BH2OC(CH3)(CHC(CH3)(O)) adsorbed on Mo(111)
functional: rev-vdW-DF2
shortest bond from adsorbate B to surface Mo: 2.36 Å
shortest bond from adsorbate H to surface Mo: 1.86 Å
shortest bond from adsorbate O to surface Mo: 2.01 Å
shortest bond from adsorbate C to surface Mo: 2.29 Å
longest B-H bond length within the adsorbate: 1.44 Å
B-O bond length within the adsorbate: 1.48 Å